With DFT-PBE, we obtain for Li2NbAsO6 (space group R3, no. 146) (remark: without LO-TO splitting) a top zone-centre optical mode of 725 1/cm.
Calculations on a two-dimensional crystal of MoTe2 (isotropic in-plane strain of +1%) with CHGNet 0.3.0 (machine-learned potential) (remark: without LO-TO splitting) yield a top zone-centre optical mode of 258 1/cm.
Calculations on In3P2As (space group I-4m2, no. 119) with DFT (LDA) (remark: without LO-TO splitting) yield a top zone-centre optical mode of 324 1/cm.
Calculations on MoSTe (space group R3m, no. 160) (+1% uniaxial strain parallel to [1-100]) with PET-OMat-S+D3(BJ) (machine-learned potential) (remark: without LO-TO splitting) yield a top zone-centre optical mode of 423 1/cm.